Q: What does HSE give for Sc3AsO7 in C2221?
A: The calculated bandgap is 5.07 eV.